Sb₃Hf/amorphous hafnium oxide was studied in r²SCAN (remark: a learned potential made the glass; this method failed a lab check: effective work function on HfO₂), where its EWF equals 4.19 eV. a bilayer with ZrSSe on top of SiH was studied in r²SCAN+rVV10 with HSE06 band edges (remark: unreliable, as it has next to no gap), where its conduction band discontinuity ΔEc (positive if higher in ZrSSe) equals -2.29 eV. zinc selenide (110) (F-43m) on a barium oxide (100) (Fm-3m) substrate, fit 2 was studied in r²SCAN+rVV10, where its ideal work of separation equals 0.619 J m-2, its d_min (film–substrate) equals 1.91 Å and its interfacial dipole shift equals 2.78 eV. Within r²SCAN+rVV10 with HSE06 band edges, a hafnium digermanide (010) (Cmcm)/Cu₂ZnGeTe₄(001) (I-4) stack (remark: this method failed a lab check: a barrier's change between two metals on one substrate) is found to have a barrier height ΦBn of 0.0923 eV and a barrier height ΦBp of 0.297 eV. Within r²SCAN+rVV10 with HSE06 band edges, the tin monosulfide (100) (Pnma)/carbon(111) (Fd-3m) heterointerface is found to have a valence band discontinuity ΔEv (positive if higher in SnS) of 0.955 eV and a conduction band discontinuity ΔEc (positive if higher in SnS) of -3.12 eV. iridium(111) (Fm-3m) on a tantalum diboride (0001) (P6/mmm) substrate was studied in r²SCAN+rVV10, where its ideal work of separation equals 6.49 J m-2, its d_min (film–substrate) equals 2.52 Å and its work function of Ir minus that of TaB₂ equals 0.739 eV. AlGaN₂(010) (Pmc2₁) [wurtzite (10-10)] on a tin dioxide (110) (P4₂/mnm) substrate was studied in r²SCAN+rVV10, where its ideal work of separation equals 1.41 J m-2, its d_min (film–substrate) equals 1.83 Å and its interfacial dipole shift equals -1.06 eV. Within r²SCAN, V₅B₆ [Amm2, orthorhombic] is found to have a rigidity modulus of 253 GPa and a Young's modulus of 589 GPa.